Computed values

| Compound | Space group | Case | Theory | Remark | Result |
|---|---|---|---|---|---|
| beta′-TiNi2Al | - | (110) facet, 6.2 Å thick film | r2SCAN+rVV10 | - | work function Φ 4.31 eV |
| CoCu4Al2 | R-3m, No. 166 | Fe atom occupying a Cu lattice site (FeCu) (next to 12 Cu), Fe doping level: 25% | DFT-PBEsol | - | D(E) averaged from about 0.4 eV below to about 0.4 eV above E_F 0.677 states/eV per atom; spin polarisation near the Fermi level -29.30 %; cell spin magnetic moment 3.157 Bohr magnetons; maximum atom-resolved spin moment 2.604 Bohr magnetons |
| U2RhC2 | I4/mmm, No. 139 | (001) facet, 18.5 Å thick film | mBEEF | - | D(E) averaged from about 0.2 eV below to about 0.2 eV above E_F 1.422 states/eV per atom; spin polarisation near the Fermi level 81.39 %; maximum atom-resolved spin moment 1.650 Bohr magnetons |
| SrPt3 | C2/m, No. 12 | Au atom occupying a Pt lattice site (AuPt) (site 2 of 3), sublattice concentration 1/27 | DFT (r2SCAN) | - | substitution energy E_sub 0.02 eV |
| Ti3ZnN2 | P63/mmc, No. 194 | neutral vacancy on the N sublattice (VN), calculated in a cell of 48 atoms | HSE12s | - | D(E) averaged from about 0.4 eV below to about 0.4 eV above E_F 0.418 states/eV per atom |
| L12 Ni3Ge | Pm-3m, No. 221 | (111) facet, 8.1 Å thick film | DFT (LDA) | doubtful: it includes the strain energy of another functional's geometry | surface energy per unit area 2.13 J/m^2 |
| ScSbSeTe2 | P1 | neutral Te-on-Sb antisite (site 2 of 3), 30-atom cell, from the pure elements | HSE06+D3(BJ) | doubtful: it includes the strain energy of another functional's geometry | E_f 1.20 eV |
| Ti7VMo4Co4 | Immm, No. 71 | closely spaced dopants | hybrid DFT (HSE06) | - | D(E) averaged from about 0.4 eV below to about 0.4 eV above E_F 0.419 states/eV per atom |
| Ag7AuGa2Sb | Cm, No. 8 | - | PBEsol+D3(BJ) | - | D(E) averaged from about 0.4 eV below to about 0.4 eV above E_F 0.302 states/eV per atom |
| ZrMoGe | Pnma, No. 62 | (100) facet, 10.5 Å thick film | hybrid DFT (HSE06) | - | work function Φ 2.88 eV |
| Nb5S2 | P-1, No. 2 | neutral antisite S on the Nb sublattice (SNb) (13-fold site), calculated in a cell of 28 atoms | DFT (r2SCAN) | - | largest host-atom relaxation distance 0.476 Å |
| Y3CuPd3Ga4 | Imm2 | - | DFT (r2SCAN) | - | formation energy -0.78 eV atom⁻¹ |